r2SCAN + SOC predicts that n-type carriers in C₄H₁₀CaN₂O₁₀ [C2/c, No. 15] (remark: The electrons are so heavy that they may hop rather than move in bands, which the calculation assumes) has a thermoelectric power (TEP) at 900 K with doping of 1e+18 per cubic centimetre of -782 uV/K, a thermoelectric power (TEP) at 900 K with doping of 1e+19 per cubic centimetre of -584 uV/K, a thermoelectric power (TEP) at 900 K with doping of 1e+20 per cubic centimetre of -385 uV/K and a thermoelectric power (TEP) at 900 K with doping of 1e+21 per cubic centimetre of -185 uV/K.
HSE06 + SOC predicts that n-type carriers in strontium zinc tungstate (Sr₂ZnWO₆) [I4/m, No. 87] has a thermoelectric power (TEP) at 900 K with doping of 1e+18 per cubic centimetre of -825 uV/K, a thermoelectric power (TEP) at 900 K with doping of 1e+19 per cubic centimetre of -627 uV/K, a thermoelectric power (TEP) at 900 K with doping of 1e+20 per cubic centimetre of -428 uV/K and a thermoelectric power (TEP) at 900 K with doping of 1e+21 per cubic centimetre of -232 uV/K.